Calculated properties

We ran GGA-PBEsol on substitutional Se on the As site (site 2 of 2) in Ba₂GeAs₂ (space group P2₁/c) (site fraction 1/16) and found that its substitution energy E_sub is -0.74 eV.

We ran PBEsol+SOC on a neutral Au vacancy in lithium gold nitride (Li₇AuN₂) (space group Cmmm) (supercell size: 40 atoms) (remark: doubtful: the moment doesn't fit the electron count, so bands are partly filled on this k-mesh) and found that its total spin magnetic moment of the cell is 0.519 μB and its highest spin moment of any atom is 0.016 μB.

We ran DFT-LDA on CuAlSeTe (space group Cc) (remark: doubtful: it includes the strain energy of another functional's geometry) and found that its E_form is -0.44 eV per atom.

When barium lead calcium telluride (BaPb₃Ca₄Te₈) (space group I4/mmm) is calculated with B3PW91 (remark: doubtful: it includes the strain energy of another functional's geometry), the excess enthalpy over a mechanical mixture of P4/mmm BaCaTe₂ and P4/mmm PbCaTe₂ is 6.888 meV per atom.

When the (101̄0) surface of Ca-V-Ir compound Ca₂VIr₃ (space group P6₃/mmc) (9.5 Å slab) is calculated with r2SCAN+SOC (remark: doubtful: it includes the strain energy of another functional's geometry), the γ_surf is 1.61 J/m².

When the (100) surface of Hf₅C₄N (space group C2/m) (9.4 Å slab) is calculated with BEEF-vdW, the near-Fermi-level density of states (DOS, window half-width ≈ 0.2 eV) is 0.455 states/eV per atom.

We ran r²SCAN on In substituting for Sn in AuAg2Sn (space group P4/mmm) (1 in 8) and found that its near-Fermi-level density of states (DOS, window half-width ≈ 0.4 eV) is 0.295 states/eV per atom.

When a neutral Cu vacancy in barium copper gold oxide (Ba₂CuAuO₄) (space group P4/mmm) (supercell size: 32 atoms) is calculated with HSE, the near-Fermi-level density of states (DOS, window half-width ≈ 0.4 eV) is 0.332 states/eV per atom, the spin polarisation near the Fermi level is -93.92 % and the highest spin moment of any atom is 0.690 μB.

We ran r²SCAN on a neutral Mg-on-Sn antisite in MgPt6Sn (space group P4/mmm) (32-atom cell) and found that its near-Fermi-level density of states (DOS, window half-width ≈ 0.4 eV) is 0.638 states/eV per atom.

We ran GGA-PBEsol on substitutional Sr on the La site (7-fold site) in lanthanum yttrium oxide (La₅YO₉) (space group P31m) (site fraction 1/10) (remark: doubtful: the moment doesn't fit the electron count, so bands are partly filled on this k-mesh) and found that its total spin magnetic moment of the cell is 0.750 μB and its highest spin moment of any atom is 0.072 μB.

We ran rigid-ion Morse (force field) on the (010) surface of CaAl2O4 (space group P21/m) (5.7 Å film) and found that its γ_surf is 1.62 J/m².

When the (112̄0) surface of Ru-Ni compound RuNi (space group P3m1) (3.9 Å slab) is calculated with HSEsol (remark: doubtful), the work function φ is 4.22 eV.

We ran GGA-PBEsol on the (10-10) surface of Nb2NiAl3 (space group P63/mmc) (8.9 Å film) and found that its near-Fermi-level density of states (DOS, window half-width ≈ 0.2 eV) is 0.657 states/eV per atom.

We ran r²SCAN on the (100) surface of rubidium nickel arsenide (Rb₂NiAs₂) (space group Cmcm) (6.8 Å slab) (remark: doubtful: it includes the strain energy of another functional's geometry) and found that its γ_surf is 0.26 J/m².

When a two-dimensional structure of Nb₂CSSe (space group P3m1) (3-layer-thick film) is calculated with r2SCAN+rVV10, the near-Fermi-level density of states (DOS, window half-width ≈ 0.2 eV) is 0.228 states/eV per atom.

We ran GGA-PBEsol on strontium palladium indium silicide (SrPd₂InSi) (space group P4/nmm) and found that its V/N is 20.1 Å3/atom.

When iridium cobalt germanide (IrCoGe₄) (space group P4/mmm) is calculated with MACE-MPA-0 (machine-learned potential), the c44 is 31.64 GPa, the Poisson's ratio (Hill) is 0.388, the polycrystalline longitudinal sound velocity is 4.313 km s⁻¹, the aggregate shear-wave velocity VS is 1.848 km s⁻¹ and the Debye temperature ΘD from the average sound velocity is 245.0 K.

When the (110) surface of Nb-W compound Nb₅W₃ (space group P4/mmm) (11.4 Å slab) is calculated with GGA-PBEsol, the work function φ is 4.65 eV.

We ran GGA-PBEsol on a neutral Zr vacancy in Zr-Co-Ni-Zn compound ZrCoNiZn (space group F4̄3m) (supercell size: 32 atoms) and found that its average outward breathing displacement of the defect's nearest neighbours is -0.202 angstrom and its maximum host-atom displacement is 0.245 angstrom.

We ran r²SCAN on substitutional S on the O site (next to 2 Ge and 1 Sn) in ordered Sn₀.₅Ge₀.₅O₂ (space group Cmmm) (site fraction 1/16) and found that its unit-cell parameter a is 6.435 angstrom, its cell length b is 6.788 angstrom, its lattice parameter c is 3.090 angstrom, its average distance from the dopant site to its 3 nearest neighbors is 2.273 angstrom and its atomic volume change ΔΩ/Ω0 is 5.400 %.

When the Sc-Ir compound Sc₄Ir₃ (space group R3̄m) is calculated with HSE, the near-Fermi-level density of states (DOS, window half-width ≈ 0.4 eV) is 0.444 states/eV per atom.

When substitutional Al on the B site (6-fold site) in iridium boride (IrB₃) (space group P6₃/mmc) (site fraction 1/54) is calculated with HSE, the substitution energy E_sub is 2.25 eV.

When MgSiPAs (space group I2₁2₁2₁) is calculated with GGA-PBEsol, the incompressibility is 69 GPa.

We ran r²SCAN on a neutral Rh self-interstitial in Y-Rh-Au compound YRhAu₂ (space group I4/mmm) (supercell size: 36 atoms) and found that its maximum host-atom displacement is 1.095 angstrom.

We ran vdW-DF on the Co-Cu-Al compound Co₅Cu₃Al₂ (space group Pm) and found that its net magnetization is 0.63 Bohr magnetons per atom.

We ran r²SCAN on substitutional P on the N site (site 2 of 4) in Ti₂W₅C₃N₄ (space group P3m1) (8.33% P doping) and found that its near-Fermi-level density of states (DOS, window half-width ≈ 0.4 eV) is 0.349 states/eV per atom.

When MgHg₂SeTe₂ (space group Cm) is calculated with MS0 (remark: doubtful: it includes the strain energy of another functional's geometry), the E_form is -0.50 eV per atom.

We ran GGA-PBEsol on the (110) surface of ordered Mg₀.₅Zn₀.₅La (space group Fm3̄m) (13.4 Å slab) and found that its near-Fermi-level density of states (DOS, window half-width ≈ 0.2 eV) is 1.025 states/eV per atom.

When the (101̄1) surface of bcc V (10.2 Å slab) is calculated with HSE (remark: doubtful: it includes the strain energy of another functional's geometry), the γ_surf is 2.61 J/m². Experiment gives V (bcc, Im-3m) a mean surface energy of 2.5 J/m².

When Mo substituting for As in Cu3As2O8 (space group P-1) (1 in 4) is calculated with GGA-PBEsol (remark: not the ground state), the highest spin moment of any atom is 0.580 μB.

We ran PET-MAD-S 1.6+D3(BJ) (machine-learned potential) on the (001) surface of CsHg2InSe4 (space group I222) (13.8 Å film) and found that its γ_surf is 0.24 J/m².

When the (101) surface of In-Bi compound InBi (space group P4/nmm) (6.9 Å slab) is calculated with HSE (remark: doubtful), the near-Fermi-level density of states (DOS, window half-width ≈ 0.2 eV) is 0.138 states/eV per atom.